First-principles data

Task: estimate the HSE06@PBE result for CdZnS2 in P3m1.
Answer: calculated minimum direct band gap 2.286 eV

Task: estimate the PBEsol result for monoclinic ZrSiN<sub>2</sub>O in Cc (remark: doubtful: it includes the strain energy of another functional's geometry).
Answer: formation energy -1.84 eV atom⁻¹

Q: What does PET-OMat-S (machine-learned potential) give for cubic GaN in Fm-3m (at the lattice parameters of AlN)?
A: The bulk modulus is 358 GPa.
When GaN (NaCl type, Fm-3m) is measured, the bulk modulus is 208 GPa (high-pressure phase, equation-of-state fit, high-pressure X-ray diffraction).

Q: What does PBEsol give for α-GeTe in R3m?
A: The frequency of the lowest Γ-point optical mode (negative values denote imaginary frequencies) is 77.84 cm-1.

Task: estimate the PBEsol result for beta-MoGe2 in I4/mmm.
Answer: formation energy -0.24 eV atom⁻¹

Task: estimate the MACE-MPA-0 (machine-learned potential) result for NdZnSbO in P4/nmm (+1.5% biaxial strain in the (001) plane).
Answer: elastic strain energy 3.634 meV/atom and average in-plane normal stress (+ tensile, − compressive) 1.780 GPa

Q: What does PBEsol give for Al5PAs4 in R3m (-1% biaxial strain in the (0001) plane) (remark: without LO-TO splitting)?
A: The highest optical phonon frequency at Γ is 438 cm-1.

Q: What does MACE-MPA-0 (machine-learned potential) give for monoclinic NbTiO<sub>4</sub> in P2<sub>1</sub>/c?
A: The Debye temperature (elastic) is 566.8 K.